Mn2FeAs (F-43m, No. 216) / PET-OMat-S (machine-learned potential) / G_Hill 73.12 GPa / Hill Young's modulus EH 193.9 GPa / second-order elastic constant C11 256.2 GPa / second-order elastic constant C12 150.7 GPa / second-order elastic constant C44 91.01 GPa / Poisson's ratio νH in the Hill approximation 0.326
IrRh2CoAl4 (R-3m, No. 166) / MACE-MPA-0 (machine-learned potential) / G_Hill 104.2 GPa / Hill Young's modulus EH 268.1 GPa / second-order elastic constant C11 359.6 GPa / second-order elastic constant C12 138.2 GPa / second-order elastic constant C13 127.0 GPa / second-order elastic constant C33 376.8 GPa